Calculated properties

| Compound | Symmetry | Case | Theory | Remark | Result |
|---|---|---|---|---|---|
| ZnInGaO4 | R3m | Li substitutional on Zn, orientationally averaged, ordered configuration, -1 charge state, without scattering by free carriers | PBEsol (partly with r²SCAN force constants) + T-matrix and Boltzmann transport | the same calculation in r2SCAN missed its lab check on dopants that give free carriers; the defect's scattering is probably a little low; the real, disordered material conducts heat much less well | lattice thermal conductivity at 300 K (1e17 defects/cm³) 23.2 W/(m K); lattice thermal conductivity at 300 K (1e18 defects/cm³) 23.2 W/(m K); lattice thermal conductivity at 300 K (1e19 defects/cm³) 22.9 W/(m K); lattice thermal conductivity at 300 K (1e20 defects/cm³) 21.0 W/(m K); lattice thermal conductivity at 300 K (1e21 defects/cm³) 14.7 W/(m K) |
| 4H-SiC | - | Br substitutional on C, 4H polytype, C(h) site, q = +3, no phonon-carrier scattering, defect concentration 1×10²⁰ cm⁻³, directionally averaged | PBEsol (partly with r²SCAN force constants) + T-matrix and Boltzmann transport | the same calculation in r2SCAN missed its lab check on dopants that give free carriers; the defect's scattering is probably a little low; from a small supercell, whose images affect the defect strongly | lattice thermal conductivity at 300 K (with only the defect's force-constant change) 255 W/(m K) |
| zincblende GeSi | - | Pb substitutional on Si, ordered approximant, 1×10²⁶ neutral defects/m³ | HSE06 (partly with r²SCAN force constants) + T-matrix and Boltzmann transport | the same calculation in r2SCAN missed its lab check; the real, disordered material conducts heat much less well | lattice thermal conductivity at 300 K (free paths limited by boundaries to 20 nm) 8.32 W/(m K); lattice thermal conductivity at 300 K (free paths limited by boundaries to 100 nm) 17.1 W/(m K); lattice thermal conductivity at 300 K (free paths limited by boundaries to 1000 nm) 26.8 W/(m K) |
| cubic diamond (C) | - | Cu interstitial, q = +1, without phonon-carrier scattering | HSE06 (partly with r²SCAN force constants) + T-matrix and Boltzmann transport | the same calculation in r2SCAN missed its lab check on dopants that give free carriers; may not be converged in the phonon mesh; from a small supercell, whose images affect the defect strongly | lattice thermal conductivity at 300 K (1e17 defects/cm³) 2520 W/(m K); lattice thermal conductivity at 300 K (1e18 defects/cm³) 2220 W/(m K); lattice thermal conductivity at 300 K (1e19 defects/cm³) 1270 W/(m K); lattice thermal conductivity at 300 K (1e20 defects/cm³) 291 W/(m K); lattice thermal conductivity at 300 K (1e21 defects/cm³) 46.5 W/(m K) |
| baddeleyite (ZrO2) | - | Ga substitutional on Zr, charge state -1, free-carrier scattering neglected, defect concentration 1 × 10²⁰ cm⁻³, directionally averaged | PBEsol (partly with r²SCAN force constants) + T-matrix and Boltzmann transport | the same calculation in r2SCAN missed its lab check on dopants that give free carriers; the defect's scattering is probably a little low; the host's anharmonic force constants fit less well than usual | lattice thermal conductivity at 300 K (free paths limited by boundaries to 20 nm) 4.64 W/(m K); lattice thermal conductivity at 300 K (free paths limited by boundaries to 100 nm) 6.59 W/(m K); lattice thermal conductivity at 300 K (free paths limited by boundaries to 1000 nm) 8.54 W/(m K) |
| α-Ga2O3 | R-3c | P on Ga's site, neutral, 1e20 defects/cm³, averaged over directions | r²SCAN + T-matrix and Boltzmann transport | this method missed its lab check | lattice thermal conductivity at 300 K (with only the defect's mass change) 16.0 W/(m K); lattice thermal conductivity at 300 K (with only the defect's force-constant change) 14.1 W/(m K) |
| zinc-blende AlAs | F-43m | P on Al's site, charge +2, no free-carrier scattering | PBEsol (partly with r²SCAN force constants) + T-matrix and Boltzmann transport | the same calculation in r2SCAN missed its lab check on dopants that give free carriers; the defect's scattering is probably a little low | lattice thermal conductivity at 300 K (1e17 defects/cm³) 70.5 W/(m K); lattice thermal conductivity at 300 K (1e18 defects/cm³) 70.0 W/(m K); lattice thermal conductivity at 300 K (1e19 defects/cm³) 65.9 W/(m K); lattice thermal conductivity at 300 K (1e20 defects/cm³) 46.3 W/(m K); lattice thermal conductivity at 300 K (1e21 defects/cm³) 21.3 W/(m K) |
| AlN | - | Fe interstitial, charge state +2, free-carrier scattering neglected, defect concentration 1 × 10²⁰ cm⁻³, directionally averaged | HSE06 (partly with r²SCAN force constants) + T-matrix and Boltzmann transport | the same calculation in r2SCAN missed its lab check on dopants that give free carriers; the defect's scattering is probably a little low | lattice thermal conductivity at 300 K (with only the defect's force-constant change, as if it had no mass) 221 W/(m K) |
| GaAs | - | Mn substitutional on Ga, q = -1, 5 unpaired spins, without phonon-carrier scattering | r²SCAN + T-matrix and Boltzmann transport | this method missed its lab check on dopants that give free carriers; the defect's scattering is probably a little low; leaves out scattering by the defect's spin or reorientation | lattice thermal conductivity at 300 K (1e17 defects/cm³) 42.6 W/(m K); lattice thermal conductivity at 300 K (1e18 defects/cm³) 42.4 W/(m K); lattice thermal conductivity at 300 K (1e19 defects/cm³) 40.8 W/(m K); lattice thermal conductivity at 300 K (1e20 defects/cm³) 31.6 W/(m K); lattice thermal conductivity at 300 K (1e21 defects/cm³) 15.9 W/(m K) |
| sapphire (Al2O3) | - | Ni substitutional on Al, 1 × 10^20 defects per cm^3, each with charge -1 and 2 unpaired electrons, no phonon scattering by free carriers | PBEsol (partly with r²SCAN force constants) + T-matrix and Boltzmann transport | the same calculation in r2SCAN missed its lab check on dopants that give free carriers; the defect's scattering is probably a little low; leaves out scattering by the defect's spin or reorientation | lattice thermal conductivity at 300 K (perpendicular to c) 31.1 W/(m K); lattice thermal conductivity at 300 K (along c) 31.2 W/(m K) |
| zinc-blende BP | F-43m | F on P's site, charge +1, 1 unpaired electron, F relaxed off the site, no free-carrier scattering | PBEsol (partly with r²SCAN force constants) + T-matrix and Boltzmann transport | the same calculation in r2SCAN missed its lab check on dopants that give free carriers; leaves out scattering by the defect's spin or reorientation; rough, as it's largely extrapolated to long waves; from a small supercell, whose images affect the defect strongly | lattice thermal conductivity at 300 K (1e21 defects/cm³) 41.7 W/(m K) |
| diamond cubic Si | Fd-3m | Cr on Si's site, neutral, 2 unpaired electrons, 1e20 defects/cm³ | PBEsol (partly with r²SCAN force constants) + T-matrix and Boltzmann transport | the same calculation in r2SCAN missed its lab check; leaves out scattering by the defect's spin or reorientation; from a small supercell, whose images affect the defect strongly | lattice thermal conductivity at 300 K (free paths limited by boundaries to 20 nm) 11.2 W/(m K); lattice thermal conductivity at 300 K (free paths limited by boundaries to 100 nm) 20.5 W/(m K); lattice thermal conductivity at 300 K (free paths limited by boundaries to 1000 nm) 33.7 W/(m K) |
| GaP | - | F substitutional on P, zero net charge, vacancy-interstitial-type complex with fluorine off-center, concentration 1x10^20 cm^-3 | HSE06 (partly with r²SCAN force constants) + T-matrix and Boltzmann transport | the same calculation in r2SCAN missed its lab check | lattice thermal conductivity at 300 K (free paths limited by boundaries to 20 nm) 5.62 W/(m K); lattice thermal conductivity at 300 K (free paths limited by boundaries to 100 nm) 10.3 W/(m K); lattice thermal conductivity at 300 K (free paths limited by boundaries to 1000 nm) 18.1 W/(m K) |
| zincblende AlP | - | S substitutional on P, q = +1, n_def = 1 × 10²⁰ cm⁻³, no scattering by free carriers | PBEsol (partly with r²SCAN force constants) + T-matrix and Boltzmann transport | the same calculation in r2SCAN missed its lab check on dopants that give free carriers; the defect's scattering is probably a little low | lattice thermal conductivity at 300 K (with only the defect's force-constant change) 78.3 W/(m K) |
| MgO | Fm-3m | interstitial P, charge +3, no free-carrier scattering, 1e20 defects/cm³ | HSE06 (partly with r²SCAN force constants) + T-matrix and Boltzmann transport | the same calculation in r2SCAN missed its lab check on dopants that give free carriers; the defect's scattering is probably a little low | lattice thermal conductivity at 300 K (with only the defect's force-constant change, as if it had no mass) 31.3 W/(m K) |
| AlSb | - | O substitutional on Sb, defect charge -1, O in a relaxed off-site position, scattering by free carriers excluded | HSE06 (partly with r²SCAN force constants) + T-matrix and Boltzmann transport | the same calculation in r2SCAN missed its lab check on dopants that give free carriers; the defect's scattering is probably a little low | lattice thermal conductivity at 300 K (1e17 defects/cm³) 67.8 W/(m K); lattice thermal conductivity at 300 K (1e18 defects/cm³) 61.9 W/(m K); lattice thermal conductivity at 300 K (1e19 defects/cm³) 37.7 W/(m K); lattice thermal conductivity at 300 K (1e20 defects/cm³) 12.1 W/(m K) |
| GaN | - | Er substitutional on Ga, defect charge q = 0, n_def = 1 × 10^20 cm^-3, orientation-averaged | PBEsol (partly with r²SCAN force constants) + T-matrix and Boltzmann transport | the same calculation in r2SCAN missed its lab check; from a small supercell, whose images affect the defect strongly | lattice thermal conductivity at 300 K (with only the defect's mass change) 118 W/(m K); lattice thermal conductivity at 300 K (with only the defect's force-constant change) 134 W/(m K) |
| c-In2O3 | - | Au substitutional on In, 1 × 10²⁰ cm⁻³ defects in the +2 charge state on S6 indium sites, excluding phonon scattering by free carriers | HSE06 (partly with r²SCAN force constants) + T-matrix and Boltzmann transport | the same calculation in r2SCAN missed its lab check on dopants that give free carriers; the defect's scattering is probably a little low | lattice thermal conductivity at 300 K (free paths limited by boundaries to 20 nm) 3.54 W/(m K); lattice thermal conductivity at 300 K (free paths limited by boundaries to 100 nm) 5.73 W/(m K); lattice thermal conductivity at 300 K (free paths limited by boundaries to 1000 nm) 9.42 W/(m K) |
| InP | - | Au substitutional on In, q = -2, without phonon-carrier scattering | r²SCAN + T-matrix and Boltzmann transport | this method missed its lab check on dopants that give free carriers; the defect's scattering is probably a little low | lattice thermal conductivity at 300 K (1e17 defects/cm³) 63.4 W/(m K); lattice thermal conductivity at 300 K (1e18 defects/cm³) 58.2 W/(m K); lattice thermal conductivity at 300 K (1e19 defects/cm³) 43.2 W/(m K); lattice thermal conductivity at 300 K (1e20 defects/cm³) 22.0 W/(m K); lattice thermal conductivity at 300 K (1e21 defects/cm³) 9.20 W/(m K) |
| rutile SnO2 | - | W substitutional on Sn, q = +2, n_def = 1 × 10²⁰ cm⁻³, no scattering by free carriers | r²SCAN + T-matrix and Boltzmann transport | this method missed its lab check on dopants that give free carriers; the defect's scattering is probably a little low; the change in the bonds probably reaches beyond the atoms calculated | lattice thermal conductivity at 300 K (perpendicular to c) 28.6 W/(m K); lattice thermal conductivity at 300 K (along c) 40.6 W/(m K) |